(101)-oriented α-cristobalite SiO2 with a single-silanol surface concentration of 4.9 × 10¹⁴ cm⁻², O atom (in C6H18N3O3Sn; bonded to 2 O) of the adsorbed product of the step O-Sn(NMe2)3* + O3 → O-Sn(NMe2)2(NMeCH2-OOOH)* (earlier: Sn(NMe2)4 binds at O-H and loses NMe2 as HNMe2), θ = 0.61 nm⁻² by r2SCAN on r2SCAN+rVV10 geometries (remark: the product may have lower forms; less sure, as electrons probably drifted into a level that the hole pulls down) -> final-state Bader charge of O, including the core-hole charge 0.00 e, ΔN_Bader of the adsorbate (core-hole state minus ground state, overestimates charge transfer) 0.10